DFT results

compound	space group	method	MAE per unit volume [MJ/m³]	anisotropy energy E$_{ani}$ [meV per magnetic atom]
Br$_{6}$MnNaTl	P312	r²SCAN with spin–orbit coupling	0.0041	0.0066